DFT results

formula; system; theory; remark; result
clean GaN(101̄0) slab; "surface Ga atom (bonded to 3 N, and to F of the adsorbate; 0.1 Å below the adsorbate-free surface's top heavy atom) beside intact adsorbed XeF2, surface coverage 1.01 nm⁻²"; r2SCAN on r2SCAN+rVV10 geometries; at best metastable, as a reacted form is lower; "Bader charge of Ga (ground state) 1.67 e; Bader charge of Ga (with the core hole, counting its charge) 2.00 e"
hydroxylated rutile SnO₂(110) (OH_t 4.7 nm⁻², OH_br 4.7 nm⁻²); "Ga atom (in CH4GaO; bonded to O and C, and to 2 O of the surface) of the adsorbed product of the step O-GaMe2* + H2O → O-GaMe(OH)* + CH4 (earlier: GaMe3 binds at O-H and loses Me as CH4), surface coverage 0.78 nm⁻²"; r2SCAN on r2SCAN+rVV10 geometries; the product may have lower forms; "Bader charge of Ga (ground state) 1.68 e; Bader charge of Ga (with the core hole, counting its charge) 2.04 e; adsorbate's gain of Bader electrons with the core hole (which overstates the charge transfer) 0.31"
bare (010) β-Ga₂O₃; "surface Ga atom (bonded to 3 O, and to Cl of the adsorbate; 0.2 Å below the adsorbate-free surface's top heavy atom) beside reacted HCl (split into Cl (on Ga) and H (on O)), surface coverage 0.73 nm⁻²"; r2SCAN on r2SCAN+rVV10 geometries; "the surface is metastable, as it has a lower form; other products may be lower"; "Bader charge of Ga (ground state) 1.80 e; Bader charge of Ga (with the core hole, counting its charge) 2.16 e"